monoclinic sodium tripolyphosphate in C2/c, monoclinic
functional: DFT-r2SCAN
r²SCAN energy gap without spin-orbit interaction: 5.46 eV

Cd2SbCl in I-42d
functional: DFT-r2SCAN
r²SCAN energy gap without spin-orbit interaction: 0.73 eV

Zn2Ni3O8 in P63mc
functional: DFT-r2SCAN
r²SCAN energy gap without spin-orbit interaction: 0.51 eV

Sc2Se3 in P-31c
functional: DFT-r2SCAN
r²SCAN energy gap without spin-orbit interaction: 1.26 eV
experiment: Sc2Se3 (Fddd): band gap 2.13 eV

PtIn6Ga2O8 in Fm-3m
functional: DFT-r2SCAN
r²SCAN energy gap without spin-orbit interaction: 0.99 eV

tetragonal Ce4Y2O11 in P-4m2, tetragonal
functional: DFT-r2SCAN
r²SCAN energy gap without spin-orbit interaction: 2.16 eV

monoclinic C15H14O6 in P2_1, monoclinic
functional: DFT-r2SCAN
r²SCAN energy gap without spin-orbit interaction: 3.76 eV

monoclinic C5H3CuIN3S in P2_1/c, monoclinic
functional: DFT-r2SCAN
r²SCAN energy gap without spin-orbit interaction: 1.34 eV

cubic Cs4CaHg3F12 in Im-3m, cubic
functional: DFT-r2SCAN
r²SCAN energy gap without spin-orbit interaction: 2.03 eV

LaCrO4Br in C2/m
functional: DFT-r2SCAN
r²SCAN energy gap without spin-orbit interaction: 1.13 eV

monoclinic bismuth oxide in P2_1/c, monoclinic
functional: DFT-r2SCAN
r²SCAN energy gap without spin-orbit interaction: 2.74 eV
experiment: Bi2O3 (α, monoclinic, P21/c): band gap 2.85 eV

cubic Pb2LuAl3O8 in Pn-3m, cubic
functional: DFT-r2SCAN
r²SCAN energy gap without spin-orbit interaction: 3.34 eV

trigonal BaScReO6 in P312, trigonal
functional: DFT-r2SCAN
r²SCAN energy gap without spin-orbit interaction: 2.61 eV

triclinic TaAsO4 in P-1, triclinic
functional: DFT-r2SCAN
r²SCAN energy gap without spin-orbit interaction: 3.11 eV

La2Bi4O9 in C2
functional: DFT-r2SCAN
r²SCAN energy gap without spin-orbit interaction: 1.98 eV

trigonal Y2CI2 in P-3m1, trigonal
functional: DFT-r2SCAN
r²SCAN energy gap without spin-orbit interaction: 0.79 eV

trigonal InGaTeO6 in P-31c, trigonal
functional: DFT-r2SCAN
r²SCAN energy gap without spin-orbit interaction: 2.28 eV

La2O2(SeO4) in C2/c
functional: DFT-r2SCAN
r²SCAN energy gap without spin-orbit interaction: 4.11 eV

RbNbOI4 in C2
functional: DFT-r2SCAN
r²SCAN energy gap without spin-orbit interaction: 1.02 eV

monoclinic TlSrF5 in C2/c, monoclinic
functional: DFT-r2SCAN
r²SCAN energy gap without spin-orbit interaction: 3.56 eV

monoclinic K3AsF6 in P2_1/c, monoclinic
functional: DFT-r2SCAN
r²SCAN energy gap without spin-orbit interaction: 5.07 eV

CaSeF6 in R-3
functional: DFT-r2SCAN
r²SCAN energy gap without spin-orbit interaction: 4.96 eV

monoclinic SrGa2I8 in C2/m, monoclinic
functional: DFT-r2SCAN
r²SCAN energy gap without spin-orbit interaction: 2.63 eV

K2Pd(SeO4)2 in P-1
functional: DFT-r2SCAN
r²SCAN energy gap without spin-orbit interaction: 2.19 eV

monoclinic NaCa2ScCl8 in P2/m, monoclinic
functional: DFT-r2SCAN
r²SCAN energy gap without spin-orbit interaction: 4.19 eV

orthorhombic scandium oxybromide in Pmmn, orthorhombic
functional: DFT-r2SCAN
r²SCAN energy gap without spin-orbit interaction: 3.76 eV

hexagonal La3CoWO6S3 in P6_3/m, hexagonal
functional: DFT-r2SCAN
r²SCAN energy gap without spin-orbit interaction: 1.27 eV

K2SeO4 in Pnma
functional: DFT-r2SCAN
r²SCAN energy gap without spin-orbit interaction: 4.76 eV

monoclinic Ba3As4O in P2_1/c, monoclinic
functional: DFT-r2SCAN
r²SCAN energy gap without spin-orbit interaction: 0.62 eV

triclinic C7H2BrF4NO in P-1, triclinic
functional: DFT-r2SCAN
r²SCAN energy gap without spin-orbit interaction: 2.92 eV

Li2TlTaS4 in I-42m
functional: DFT-r2SCAN
r²SCAN energy gap without spin-orbit interaction: 2.35 eV

Cu4Mo5O17 in P-1
functional: DFT-r2SCAN
r²SCAN energy gap without spin-orbit interaction: 0.88 eV